DFT results

BaIrNiSi2(1 0 0) surface [#119], 4.0 Å film | PBEsol | WF 4.4 eV